First-principles data

r2SCAN+rVV10 on rescaled rev-vdW-DF2 geometries run on phosphorus atom adsorbed on the (10-10) surface of ruthenium, most favorable site, 1.4 P atoms nm⁻² (remark: the same calculation in rev-vdW-DF2 missed its lab check on pure metals) finished: E_ads(P) vs. PH3(g) − 3/2 H2(g) (exothermic if < 0) = -2.71 eV
RPBE-D3(0) on r2SCAN+rVV10 geometries run on one Cl2 molecule on free-standing monolayer h-BN with a 13-atom hole (the three rings about one B) whose 9 rim atoms each carry one H (remark: r2SCAN+rVV10 missed its lab check on the few such cases measured) finished: ΔE_ads in the physisorption well (negative when bound) = -0.310 eV
r2SCAN+rVV10 on rescaled rev-vdW-DF2 geometries run on sulfur atom adsorbed on the (0001) surface of titanium, most favorable site, 1.9 S atoms nm⁻² (remark: the same calculation in rev-vdW-DF2 missed its lab check on pure metals; magnetic, but relaxed without spin) finished: E_ads(S) vs. H2S(g) − H2(g) (exothermic if < 0) = -3.73 eV
RPBE//r2SCAN+rVV10 run on clean GaSb(110) surface, reaction InCH3(g) → InCH3* (adsorption of a growth species), 1.58 nm² surface cell (remark: not checked against measurements) finished: ΔE_ads (negative when energetically favorable) = -1.07 eV
BEEF-vdW on rescaled rev-vdW-DF2 geometries run on adsorbed H on the stepped (211) face of Rh, most favorable site, 1.4 H atoms nm⁻² (remark: the same calculation in rev-vdW-DF2 missed its lab check on pure metals) finished: E_ads(H) vs. ½ H2(g) (exothermic if < 0) = -0.38 eV
BEEF-vdW on rescaled rev-vdW-DF2 geometries run on N/Ni(111) (ferromagnetic), most favorable site, 2.1 N atoms nm⁻² (remark: the same calculation in rev-vdW-DF2 missed its lab check on pure metals) finished: E_ads(N) vs. NH3(g) − 3/2 H2(g) (exothermic if < 0) = 0.84 eV
RPBE on rescaled rev-vdW-DF2 geometries run on atomic N on the Co/Si-terminated CoSi(100) surface, 1.3 N atoms/nm², most stable site (remark: the same calculation in rev-vdW-DF2 missed its lab check on pure metals; the clean slab may be magnetic) finished: E_ads(N) vs. NH3(g) − 3/2 H2(g) (exothermic if < 0) = 1.16 eV
r2SCAN+rVV10 on rescaled rev-vdW-DF2 geometries run on atomic Cl on the Mo/Si-terminated tetragonal MoSi2(110) surface, most favorable site, 1.9 Cl atoms nm⁻² (remark: the same calculation in rev-vdW-DF2 missed its lab check on pure metals) finished: adsorption energy of Cl from gaseous HCl with release of ½ H2(g), negative for exothermic adsorption = -1.43 eV
HSE06-D3(BJ) on r2SCAN+rVV10 geometries run on one Ar atom on free-standing monolayer h-BN with a 16-atom hole (four rings, fused as in pyrene) whose 10 rim atoms each carry one H, the two faces of the relaxed defect are inequivalent, one labelled upper (remark: r2SCAN+rVV10 missed its lab check on the few such cases measured) finished: adsorption energy (in its physisorption well on the way in from above, negative if bound) = -0.117 eV
RPBE on rescaled rev-vdW-DF2 geometries run on Cl* on Si-terminated TaSi2(10-12), most favorable site, 1.0 Cl atoms nm⁻² (remark: the same calculation in rev-vdW-DF2 missed its lab check on pure metals; a host atom moved far off its site) finished: adsorption energy of Cl from gaseous HCl with release of ½ H2(g), negative for exothermic adsorption = -0.79 eV
rev-vdW-DF2//r2SCAN+rVV10 run on clean GaAs(111)B-2×2, reaction P2(g) → P2* (adsorption of a growth species), 1.66 nm² cell (remark: not checked against measurements; a bond of the slab itself opens) finished: ΔE_ads (negative when energetically favorable) = -0.77 eV
rev-vdW-DF2 run on fluorine atom adsorbed on the (100) surface of iridium, most favorable site, 1.7 F atoms nm⁻² (remark: this method missed its lab check on pure metals; the real surface reconstructs, unlike this one) finished: adsorption energy of F from gaseous HF with release of ½ H2(g), negative for exothermic adsorption = -0.05 eV